At the HSE06 on r2SCAN+rVV10 geometries level, a freestanding (101)-oriented ZrO2 thin film 4 cation layers thick, cut from the ferroelectric orthorhombic Pca2_1 phase (P along c, 1 F⁻ adsorbed on the P+ surface and 1 F substituting for O on the P− surface per 37 Å²) (remark: not checked against measurements; the k-mesh can miss a band edge) shows an ionisation energy of the positively polarised face of 7.57 eV, an ionisation potential at the negatively polarised face of 8.28 eV, a depth of the conduction band minimum below the vacuum level of the positive polar face of 2.40 eV, an electron affinity of the negative polar surface of 3.10 eV and a calculated bandgap energy (counting any surface states) of 5.17 eV. At the HSE06 on r2SCAN+rVV10 geometries level, a substrate-free HfO2 film 8 cation layers thick, cut parallel to the (-101) plane of the monoclinic P21/c crystal (ε_xx = ε_yy = -1.5%, clean slab) (remark: this method missed its lab check; the k-mesh can miss a band edge) shows an E_vac − E_VBM(bulk) averaged over both surfaces of 7.58 eV. According to one-shot HSE06 on r2SCAN+rVV10 orbitals and geometries, a freestanding (111)-oriented Hf0.5Zr0.5O2 thin film 5 cation layers thick, cut from the ferroelectric orthorhombic Pca2_1 phase (polar axis along c, alternating Hf and Zr planes, 1 NH2⁻ adsorbed on the positive surface and 1 H⁺ on the negative surface per 45 Å² cell) (remark: this method missed its lab check; sensitive to the arrangement of H; the k-mesh can miss a band edge) has a bulk-referenced IP on the positive side of the polarization of 7.38 eV and an ionisation energy from the bulk band edge (polarisation's negative face) of 7.17 eV.